DFT results

According to HSEsol, a neutral O interstitial in Y2ScAu2 [P4/mbm] (30-atom cell) has a DOS within ~0.4 eV of E_F of 0.844 states/eV per atom.